Computed values

| compound | case | theory | remark | result |
|---|---|---|---|---|
| bulk SnO2 (P42/mnm) in which Bi substitutes for 6.25 mol% of the Sn (dopant density 1.7×10²¹ cm⁻³) | periodically doped with neutral impurities, r2SCAN cell parameters from before doping, excluding SOC | DFT-r2SCAN | not checked against measurements; its carriers are neither clearly free nor bound | supercell magnetic moment per dopant atom 0.77 Bohr magnetons; local magnetic moment of Bi 0.21 Bohr magnetons; local magnetic moment on the neighbors of Bi 0.47 Bohr magnetons |
| P63mc 4H-SiC with 2.08% In occupancy of the C sublattice (1.0×10²¹ cm⁻³) | neutral dopant in a periodic supercell, hexagonal site with 4 Si neighbors, undoped r2SCAN lattice parameters, 3m site symmetry, without SOC | LAK on r2SCAN geometries | not checked against measurements; another form is close in energy, and other methods may prefer it | supercell magnetic moment per dopant atom 1 Bohr magnetons; local magnetic moment of In 0.30 Bohr magnetons; local magnetic moment on the neighbors of In 0.18 Bohr magnetons |
| Ga-doped 3C-SiC (F-43m) with 3.12% of the C sites substituted (1.5×10²¹ cm⁻³) | periodically doped with neutral impurities, r2SCAN cell parameters from before doping, excluding SOC | DFT-r2SCAN | not checked against measurements | supercell magnetic moment per dopant atom 1 Bohr magnetons; local magnetic moment of Ga 0.22 Bohr magnetons; local magnetic moment on the neighbors of Ga 0.16 Bohr magnetons |
| boron-doped 4H-SiC (P6_3mc) with [B_C] = 3.8×10²⁰ cm⁻³ (0.781% of that sublattice) | periodically repeated neutral dopants, k site coordinated by 4 Si, r2SCAN lattice constants of the pristine host, site symmetry 3m, no SOC | TASK on r2SCAN geometries | not checked against measurements; another form is close in energy, and other methods may prefer it; its carriers are neither clearly free nor bound | supercell magnetic moment per dopant atom 0.64 Bohr magnetons; local magnetic moment of B 0.10 Bohr magnetons; local magnetic moment on the neighbors of B 0.06 Bohr magnetons |
| gallium-doped 4H-SiC (P6_3mc) with [Ga_C] = 7.6×10²⁰ cm⁻³ (1.56% of that sublattice) | neutral dopant in a periodic supercell, hexagonal site with 4 Si neighbors, undoped r2SCAN lattice parameters, 3m site symmetry, without SOC | HSE06 on r2SCAN geometries | not checked against measurements; another form is close in energy, and other methods may prefer it | supercell magnetic moment per dopant atom 1 Bohr magnetons; local magnetic moment of Ga 0.23 Bohr magnetons; local magnetic moment on the neighbors of Ga 0.18 Bohr magnetons |
| 2H-MoTe2 (P63/mmc) with Nb on 12.5% of the Mo sites (1.6×10²¹ cm⁻³) | bulk layered crystal, periodic array of neutral dopants, at the undoped r2SCAN+rVV10 lattice, no spin-orbit coupling | LAK on r2SCAN+rVV10 geometries | not checked against measurements | supercell magnetic moment per dopant atom 0.16 Bohr magnetons; local magnetic moment of Nb 0.01 Bohr magnetons; local magnetic moment on the neighbors of Nb 0.00 Bohr magnetons |
| tetragonal SnO2 (P42/mnm) doped with 5.7×10²⁰ cm⁻³ W (2.08% of the Sn sites) | periodically doped with neutral impurities, r2SCAN cell parameters from before doping, excluding SOC | LAK on r2SCAN geometries | not checked against measurements | supercell magnetic moment per dopant atom 1 Bohr magnetons; local magnetic moment of W 0.80 Bohr magnetons; local magnetic moment on the neighbors of W -0.05 Bohr magnetons |
| 2H-MoTe2 (P63/mmc) with Ta on 12.5% of the Mo sites (1.6×10²¹ cm⁻³) | bulk layered crystal, periodic array of neutral dopants, at the undoped r2SCAN+rVV10 lattice, site symmetry -6m2 | r2SCAN+rVV10 | not checked against measurements; the moment in the relaxation may come from a coarse k-mesh | supercell magnetic moment per dopant atom 0.24 Bohr magnetons |
| GaAs (F-43m) with C on 6.25% of the Ga sites (1.4×10²¹ cm⁻³) | periodic array of neutral dopants, at the undoped r2SCAN lattice, no spin-orbit coupling | TASK on r2SCAN geometries | not checked against measurements; its carriers are neither clearly free nor bound | supercell magnetic moment per dopant atom 0.27 Bohr magnetons; local magnetic moment of C 0.04 Bohr magnetons; local magnetic moment on the neighbors of C 0.06 Bohr magnetons |
| InGaZnO4 (space group R3m) doped with 1.4×10²¹ cm⁻³ W on 11.1% of the Ga sites | crystalline, Ga and Zn in distinct layers, ordered neutral dopants, lattice constants fixed at pristine r2SCAN values, dopant site symmetry m, SOC neglected | DFT-r2SCAN | not checked against measurements; another form is close in energy, and other methods may prefer it | supercell magnetic moment per dopant atom 2.01 Bohr magnetons; local magnetic moment of W 1.50 Bohr magnetons; local magnetic moment on the neighbors of W 0.16 Bohr magnetons |
| GaN (P63mc) with Si on 6.25% of the N sites (2.7×10²¹ cm⁻³) | periodic array of neutral dopants, at the undoped r2SCAN lattice, no spin-orbit coupling | DFT-r2SCAN | not checked against measurements | supercell magnetic moment per dopant atom 0.54 Bohr magnetons; local magnetic moment of Si 0.11 Bohr magnetons; local magnetic moment on the neighbors of Si 0.10 Bohr magnetons |
| 4H-SiC (P63mc) with B on 1.56% of the C sites (7.6×10²⁰ cm⁻³) | periodic array of neutral dopants, site beside 4 Si (quasi-cubic), at the undoped r2SCAN lattice, site symmetry 3m, no spin-orbit coupling | DFT-r2SCAN | not checked against measurements; another form is close in energy, and other methods may prefer it; the moment in the relaxation may come from a coarse k-mesh; its carriers are neither clearly free nor bound | supercell magnetic moment per dopant atom 0.17 Bohr magnetons |
| N-doped 3C-SiC (F-43m) with 6.25% of the Si sites substituted (3.0×10²¹ cm⁻³) | periodic doping, neutral charge state, lattice vectors held at pristine r2SCAN values, 3m symmetry at the dopant, SOC off | DFT-r2SCAN | not checked against measurements | supercell magnetic moment per dopant atom 1 Bohr magnetons; local magnetic moment of N 0.20 Bohr magnetons; local magnetic moment on the neighbors of N 0.29 Bohr magnetons |
| In-doped 3C-SiC (F-43m, 4.5×10²⁰ cm⁻³, 0.926% of C sites substituted) | periodically doped with neutral impurities, r2SCAN cell parameters from before doping, excluding SOC | TASK on r2SCAN geometries | not checked against measurements | supercell magnetic moment per dopant atom 1 Bohr magnetons; local magnetic moment of In 0.27 Bohr magnetons; local magnetic moment on the neighbors of In 0.19 Bohr magnetons |
| InGaZnO4 (space group R3m) doped with 3.1×10²¹ cm⁻³ Ta on 25% of the Zn sites | crystalline, Ga and Zn in distinct layers, ordered neutral dopants, lattice constants fixed at pristine r2SCAN values, dopant site symmetry m, SOC neglected | TASK on r2SCAN geometries | not checked against measurements; another form is close in energy, and other methods may prefer it; dopant states pin the Fermi level, so the carrier count is an estimate | supercell magnetic moment per dopant atom 1.58 Bohr magnetons; local magnetic moment of Ta 1.03 Bohr magnetons; local magnetic moment on the neighbors of Ta -0.04 Bohr magnetons |
| R3m phase of InGaZnO4 with tungsten impurities occupying 6.25% of the indium lattice sites (7.7×10²⁰ per cm³) | crystal with Ga and Zn in separate layers, periodic array of neutral dopants, at the undoped r2SCAN lattice, site symmetry 3m, no spin-orbit coupling | TASK on r2SCAN geometries | not checked against measurements; dopant states pin the Fermi level, so the carrier count is an estimate | supercell magnetic moment per dopant atom 2.82 Bohr magnetons; local magnetic moment of W 2.22 Bohr magnetons; local magnetic moment on the neighbors of W -0.12 Bohr magnetons |